Computed values

Po (Pm-3m)
functional: DFT-PBEsol
density of states within about 0.2 eV of the Fermi level: 0.562 states/eV per atom
mean Fermi velocity: 16.42 10⁵ m/s

Pt1 Si1 Y2, thin (001)-oriented layer, ≈7-Å-thick layer, indices in the ordered crystal's lattice basis
functional: HSEsol+SOC
remark: doubtful
density of states within about 0.2 eV of the Fermi level: 0.246 states/eV per atom